Calculated properties

[DFT (PBEsol)] CuMnSi (No. 8) (remark: doubtful): mean distance from the Cu site to its 8 nearest neighbours = 2.488 Å
[r2SCAN meta-GGA] Pb11SnCu2Ni6 (No. 6): mean distance from the Cu site to its 8 nearest neighbours = 2.765 Å